DFT results

When interstitial H at the asymmetric 70° grain boundary (10 -6 -4 1)/(8 -6 -2 -9) in hcp Ru (site ranked 80 of 112 from the most stable by a learned potential, 0.99 solute atoms per nm²) is calculated with GGA-PBEsol (remark: not checked against measurements), the solute energy relative to that at its most favourable site in bulk Ru (negative values indicate a segregation tendency) is 0.41 eV.